Formula  Symmetry  System  Theory  Remark  Result
α-cristobalite SiO2(101) with 4.9 single silanols per nm²  -  band of the O-H stretch of hydrogen-bonded OH bonded to Si (one mode per cell) at the reacting site before the step Hf-O-H* + SiMe3(NMe2) → Hf-O-SiMe3* + HNMe2 (earlier: HfCl4 binds at O-H and loses Cl as HCl, then H2O replaces the grafted group's Cl with OH, releasing HCl (three times)), 1.6 nm² cell  r2SCAN+rVV10  such values missed their lab check in r2SCAN+rVV10  ω_harm 3333 cm⁻¹; harmonic frequency of the deuterated isotopologue (D replacing H) 2433 cm⁻¹
β-Si3N4(0001) with 6.0 NH2 and 6.0 NH per nm²  -  gain peak (mostly the bend of NH bonded to two Si; the higher in wavenumber of 2 such) in the infrared difference spectrum (after less before, reacting groups only, field normal to the surface, 20 cm-1 line width) of the step Ru(dmbd)(CO)3 → Ru(dmbd)(CO)2* + CO (dmbd = 2,3-dimethylbutadiene), 1.5 nm² cell  r2SCAN+rVV10  such values missed their lab check in r2SCAN+rVV10; the product may have lower forms  ω_harm 1197 cm⁻¹
hydroxylated (-111) face of monoclinic-phase HfO2 with singly coordinated OH at 2.3 nm⁻² and bridging OH at 2.3 nm⁻²  -  band of the bend of OH bonded to two Hf (the lower in wavenumber of 2 such; 2 modes per cell) at the reacting site before the step O-H* + ZrCl4 → O-ZrCl3* + HCl, 1.3 nm² cell  r2SCAN+rVV10  such values missed their lab check in r2SCAN+rVV10  intensity-weighted mean harmonic frequency 937 cm⁻¹; harmonic frequency of the deuterated isotopologue (D replacing H) 682 cm⁻¹
amorphous InGaZnO4 with 6.9 OH per nm²  -  band of the Si-H stretch of SiH2 bonded to two O (the higher in wavenumber of 2 such; one mode per cell) at the reacting site after the step O-H* + O-SiH2(NEt2)* → (O)2SiH2* + HNEt2 (earlier: SiH2(NEt2)2 binds at O-H and loses NEt2 as HNEt2), 1.2 nm² cell  r2SCAN+rVV10  such values missed their lab check in r2SCAN+rVV10; one small patch, and a learned potential made the glass; the product may have lower forms  ω_harm 2213 cm⁻¹; anharmonic vibrational frequency in the Morse approximation 2135 cm⁻¹; harmonic frequency of the deuterated isotopologue (D replacing H) 1591 cm⁻¹
hexagonal gallium nitride  -  nearest-neighbor S_N–P_N pair, charge +1, C1 symmetry, local vibrational mode: the 2nd highest of 3, in a phonon gap  HSE06 at r2SCAN's lattice  its lab check passed, but had no case like this  harmonic vibrational wavenumber 482 cm⁻¹
bare W(110)  -  band of the bend of CH bonded to two C and Ru (mixed with the C-C stretch of CH bonded to two C and Ru; the 3rd highest in wavenumber of 6 such; 2 modes per cell) at the reacting site after the step RuCp2 → Ru(C5H5)* + C5H5*, 1.1 nm² cell  rev-vdW-DF2  such values missed their lab check in r2SCAN+rVV10; the product may have lower forms  intensity-weighted mean harmonic frequency 1042 cm⁻¹
4H-silicon carbide  -  nearest-neighbor N_i–As_Si pair, 4H polytype, charge +1, C1 symmetry, local vibrational mode: the 2nd highest of 4  HSE06 at r2SCAN's lattice  -  harmonic vibrational wavenumber 1020 cm⁻¹
magnesium oxide (MgO)  Fm-3m, No. 225  point defect O_i, charge 0, D3d symmetry, local vibrational mode: the only one, mainly a stretch of O-O  HSE06 at r2SCAN's lattice  its lab check passed, but had no case like this  harmonic vibrational wavenumber 1189 cm⁻¹
H-terminated Si0.5Ge0.5(100)-(2×1) (one H per dimer atom)  -  band of the antisymmetric C-H stretch of CH2 bonded to C and N (one mode per cell) at the reacting site after the step Si-H* + Hf(NEtMe)4 → Si-Hf(NEtMe)3* + HNEtMe, 1.2 nm² cell  GGA-PBEsol  one random arrangement of the alloy; the product may have lower forms  ω_harm 2867 cm⁻¹
molybdenite (molybdenum disulfide)  P6_3/mmc, No. 194  nearest-neighbor P_S–C_S pair, 2H polytype, at the measured lattice, charge -1, C3v symmetry, local vibrational mode: the highest of 2, 2-fold degenerate  GGA-PBEsol  -  harmonic vibrational wavenumber 695 cm⁻¹
bare Rh(111)  -  band of the up-and-down vibration of H bonded to three Rh (one mode per cell) at the reacting site after the step H2O → OH* + H* (H2O dissociates at a bond to H), 1.0 nm² cell  r2SCAN+rVV10  such values missed their lab check in r2SCAN+rVV10; the product may have lower forms  ω_harm 1130 cm⁻¹; harmonic frequency of the deuterated isotopologue (D replacing H) 799 cm⁻¹
Ru(0001) (clean)  -  band of the C-H stretch of CH3 bonded to N (the 3rd highest in wavenumber of 4 such; 3 modes per cell) at the reacting site after the step Ti(NMe2)4 → Ti(NMe2)3* + NMe2*, 1.0 nm² cell  GGA-PBEsol  such values missed their lab check in r2SCAN+rVV10; the product may have lower forms  intensity-weighted mean harmonic frequency 2709 cm⁻¹
pristine Cu2O(111)  -  band of the Cu-O stretch of O bonded to three Cu and Hf (mixed with the antisymmetric Hf-O stretch of O bonded to three Cu and Hf; the lower in wavenumber of 2 such; one mode per cell) at the reacting site after the step HfCl4 → HfCl3* + Cl*, 1.2 nm² cell  r2SCAN+rVV10  such values missed their lab check in r2SCAN+rVV10; another termination may be more stable; the product may have lower forms  ω_harm 656 cm⁻¹
zinc-blende GaAs  F-43m  C on As's site next to Ga on As's site, charge -1, Cs symmetry, local vibrational mode: the highest of 3  PBEsol at r2SCAN's lattice  the structure may be metastable in r2SCAN; may depend on the cell's size and k-points  harmonic vibrational wavenumber 576 cm⁻¹
α-germanium  -  nearest-neighbor O_i–C_Ge pair, at the measured lattice, charge 0, Cs symmetry, local vibrational mode: the highest of 5, an asymmetric Ge-O-Ge stretch  HSE06 hybrid DFT  -  ω_harm (64-site cell, 1 k-point) 898 cm⁻¹
clean Si(001)-2×1  -  band of the bend of GeH bonded to Ge and two Si (2 modes per cell) at the reacting site after the step Ge2H6(g) → Ge2H5* + H* (at the two atoms of one dimer (bare Ge and bare Ge)), 2.4 nm² cell  rev-vdW-DF2  the product may have lower forms  intensity-weighted mean harmonic frequency 533 cm⁻¹
AlN(10-10) passivated with one NH2 group on every outermost Al and one H atom on every outermost N  -  band of the rock of NH2 bonded to Hf (2 modes per cell) at the reacting site after the step N-H* + N-Hf(NH2)3* → (N)2Hf(NH2)2* + NH3 (earlier: HfCl4 binds at N-H and loses Cl as HCl, then NH3 replaces the grafted group's Cl with NH2, releasing HCl (three times)), 0.9 nm² cell  GGA-PBEsol  the product may have lower forms; less sure, as it couples to atoms that were held  intensity-weighted mean harmonic frequency 553 cm⁻¹
zinc-blende ZnTe  -  nearest-neighbor H_i–H_i pair, charge 0, nearly D2d symmetry, local vibrational mode: the highest of 4, mainly a stretch of H-H  RPBE at r2SCAN's lattice  -  ω_harm (64-site cell, 1 k-point) 4161 cm⁻¹
bare Ir(111)  -  band of the antisymmetric deformation of CH3 bonded to Si (6 modes per cell) at the reacting site before the step SiMe3* → SiMe2* + Me* (earlier: SiMe3(NMe2) dissociates at its bond to NMe2), 1.0 nm² cell  r2SCAN+rVV10  such values missed their lab check in r2SCAN+rVV10  intensity-weighted mean harmonic frequency 1433 cm⁻¹; harmonic frequency of the deuterated isotopologue (D replacing H) 1033 cm⁻¹